First-principles data

Crystal & Space group & System & Theory & Remark & Result \\
\hline
Cu$_{2}$AgRh & #25 & - & r2SCAN & - & density ρ 10.27 g/cm^3; mean nearest-neighbour (NN) spacing 2.608 Å; unit cell dimension a 2.670 Å; b lattice parameter 4.475 Å; c-axis length 4.572 Å; average Rh-site bond length (12 nearest neighbors) 2.687 Å \\
NbB4 & Immm & - & PBEsol & - & Debye temperature from elastic wave velocities 1001 K \\
RhMnHf$_{2}$ & #123 & - & LDA & - & DOS near E$_{F}$ (about ±0.2 eV) 0.240 states/eV per atom \\
CdZn$_{4}$S$_{2}$Te$_{3}$ & #8 & - & HSE06 & - & computed electronic band gap 1.7 eV \\
Nb2S5 & Fdd2 & - & r2SCAN & doubtful: this method may have relaxed the cell to another structure than the given one & electron band mass 8.18 mₑ \\
Ga$_{2}$In$_{2}$S$_{3}$Se & #156 & - & TASK & - & electron band mass 0.27 mₑ \\
Cd$_{2}$BeTe$_{3}$ & #156 & (0001) biaxial strain, ε = -2.4% & mBEEF & - & strain-induced change in total energy 10.01 meV/atom; average in-plane stress (tensile positive) -2.013 GPa \\
ScLa$_{3}$O & #221 & - & PBEsol & - & formation energy per atom -1.2 eV/atom \\
LaLu3Te4F4 & Imm2 & - & PBEsol & - & formation energy per atom -2.5 eV/atom \\
MnCoGa & I4mm & - & PBEsol & - & DOS near E$_{F}$ (about ±0.2 eV) 0.987 states/eV per atom; average Fermi velocity 2.339 10⁵ m/s; spin polarization around the Fermi energy -48.43 %; G$_{Hill}$ 40.46 GPa; E$_{Hill}$ 108.4 GPa; second-order elastic constant C$_{11}$ 108.8 GPa \\
ordered GaSe$_{0.75}$S$_{1.25}$ & #1 & (001) biaxial strain, ε = -1.2% & r2SCAN & - & computed electronic band gap 1.3 eV \\
In2H2O2SeS & Pm & - & r2SCAN & - & lowest Γ-point phonon frequency excluding acoustic modes (imaginary reported as negative) 65.24 1/cm; ⟨ε$_{∞}$⟩ 4.676; zero-frequency electronic refractive index (directional average) 2.162 \\
BiHfZn & #129 & - & vdW-DF2 & - & volume per atom 25 Å³ per atom \\
InSc$_{2}$SbTe$_{6}$ & #8 & - & rVV10 & - & formation energy per atom -0.7 eV/atom \\
LuSbO4 & I41/a & - & HISS & doubtful: the cell is unstable against strain in DFT & K$_{0}$ 161 GPa \\
MnSr$_{2}$O$_{2}$F$_{2}$ & #139 & - & PBEsol & not the ground state; doubtful: the run may have ended in a false, metastable or unconverged electronic or spin state & lowest Γ-point phonon frequency excluding acoustic modes (imaginary reported as negative) 119.6 1/cm \\